We ran HSE06 (our DFT code, on a learned potential's structure, coarse mesh) on the Σ19(331) GB of Rh decorated with N in interstice 1 and found that its E_seg per defect is -1.07 eV and its γ_GB is 0.35 J/m2.
When S_i in the a-Hf0.50Si0.50 layer of a contact to Si (site 3, coordination 1 Hf + 5 Si, sample 4) is calculated with r²SCAN (VASP, relaxed), the energy change on segregation from the bulk is -2.24 eV, the change in electron barrier height (ΔΦ_B,n) is -0.108 eV and the extra volume due to the impurity atom is 10.3 Å^3.
When the gallium dopant replacing silicon at site 2 of atomic plane 2 (coordinated by 4 Si) at the interface between silicon and amorphous Ti0.33Si0.67, sample 4 is calculated with HSE06+SOC, the energy change on segregation from the bulk is -0.69 eV and the change in electron barrier height (ΔΦ_B,n) is 0.470 eV.
When HF attack at the (HO)2Si site of the hydrogen-terminated Si2O2 ring is calculated with CCSD(T) (PySCF, jul-cc-pV(D+d)Z), the energy of products relative to reactants is -1.528 eV.
When the antimony dopant replacing silicon at site 1 of atomic plane 2 (coordinated by 4 Si) at the interface between silicon and amorphous Co0.50Si0.50, sample 4 is calculated with DFT-r2SCAN, the extra volume due to the impurity atom is 7.54 Å^3, the residual ΔE after dopant removal is -0.022 eV and the unrecovered volume change after removing the dopant (magnitude) is 0.62 Å^3.
We ran a tunnelling model on HSE06+SOC on the indium atom replacing silicon at film site 10, with 5 titanium and 3 silicon neighbours, in wide sample 6 of an amorphous Ti0.50Si0.50 contact to silicon and found that its log10(ρc [Ω·cm²]) is -8.53.
We ran HSE06 (VASP, free layers: 2, layers: 4) on the O/Fe(1 ML)/Co/Fe(110) system subjected to +3% strain and found that its E_ad of O at 1/4 ML coverage is -3.89 eV and its Δφ(θ = 1/4 ML) is 0.12 eV.
We ran r²SCAN (VASP, on a learned potential's structure, cutoff ev: 450, mesh ang: 45) on a Σ11(113) grain boundary in Cu and found that its γ_GB is 0.36 J/m2.